Within LDA, Ba2SrIrSe6 (space group Fm-3m) (remark: doubtful: it includes the strain energy of another functional's geometry) is found to have an enthalpy of formation of -1.0 eV/atom.